DFT results

According to HSE06 ΔSCF, an O atom (bonded to 1 H at 0.97 Å, 1 Hf at 2.08 Å and 1 Zr at 2.20 Å; bonded to the added H; 3.2 Å into the orthorhombic Hf0.5Zr0.5O2 from the interface) at interstitial H (charge +1; 2.2 Å into the orthorhombic Hf0.5Zr0.5O2 from the interface) in a stack of orthorhombic Hf0.5Zr0.5O2(100) on amorphous SiO2 (remark: atoms' shifts narrowly missed their lab check; one small model of the interface; the alloy is an ordered stand-in) has a core-level O 1s binding-energy shift (relative to the mean line inside the orthorhombic Hf0.5Zr0.5O2 without the defect) of 1.43 eV.